- magnesium zirconium nitride (MgZr<sub>2</sub>N<sub>3</sub>) (space group I4/mmm, no. 139), (110) facet: r2SCAN surface energy 1.4 J/m2
- orthorhombic FeLaO<sub>3</sub>(100) slab: r2SCAN+U surface energy 1.2 J/m2
- D019 Mg<sub>0.25</sub>Cd<sub>0.75</sub>(10-10) slab (space group P6<sub>3</sub>/mmc, no. 194): r2SCAN+rVV10 surface energy 0.7 J/m2
- silver cadmium aluminum telluride (AgCdAlTe<sub>3</sub>) (space group Cm, no. 8), (100) facet: r2SCAN+rVV10 (remark: may be polar) surface energy 0.4 J/m2